DFT results

Hf2Zr3N4(0001) surface [P-3m1, trigonal] by RPBE (remark: on (0001), next to Zr) -> barrier to splitting adsorbed CO in RPBE 0.92 eV, transition-state energy for splitting CO in RPBE -1.91 eV, energy of CO's fragments side by side in RPBE -4.75 eV